Task: estimate the PBEsol result for Zr5NbFe3Zn3 (space group Cmm2) (remark: doubtful: the cell and its end members may not have kept one structure).
Answer: excess enthalpy over a mechanical mixture of P4/mmm Nb2FeZn and P4/mmm Zr2FeZn 8.096 meV atom⁻¹

Q: What does HSE06 give for Ba3SiGe2O9 (space group R-3m, #166)?
A: The E_form is -2.52 eV/atom.

Q: What does HISS give for a (100) slab of InAlO3 (about 10 Å thick (on the ordered crystal's own axes))?
A: The ionization potential (IP) is 8.42 eV.

Q: What does r2SCAN give for a neutral Ti-on-Al antisite in titanium aluminide (space group I4_1/amd, #141) (36-atom cell, Ti-rich)?
A: The defect formation enthalpy ΔHf is 0.11 eV.

Q: What does HSE06 give for Ag substituting for Rh (site 1 of 3) in La2Rh4Ge3Si (space group P-4m2) (1 in 16)?
A: The density of states within about 0.4 eV of the Fermi energy is 0.484 states/eV per atom.

Q: What does r2SCAN give for Ru-site Ag in Ru2Al3 (space group I4/mmm, #139) (1 in 10)?
A: The a-axis length is 3.082 Å, the lattice constant c is 14.44 Å, the mean dopant-site bond length (CN = 14) is 2.836 Å and the ΔV_atom/V_atom is 1.458 %.

Task: estimate the PBEsol result for a neutral vacant Al site (10-fold site) in AgGa4Al3 (space group P-1, #2) (32-atom cell, from the pure elements) (remark: doubtful: the cells may differ in a second way, such as a distortion that only some of them made, so their differences needn't come from the stated change).
Answer: defect formation enthalpy ΔHf 0.25 eV

Task: estimate the HSE06 result for Te-site Sb (site 3 of 7) in CdHg4Zn2Te7 (space group Imm2, #44) (1 in 14).
Answer: computed largest gap near EF 0.372 eV and computed energy separation between the highest filled and lowest empty states 0.000 eV